Re$_{3}$B [Cmcm, #63] was studied in r2SCAN meta-GGA, where its crystal cohesive energy equals 7.43 eV atom⁻¹.

Within optB86b-vdW, Cs$_{2}$PdSe$_{8}$ [I4$_{1}$/acd, #142] is found to have a lattice parameter along the a axis of 14.971 Å and a lattice constant c of 12.820 Å.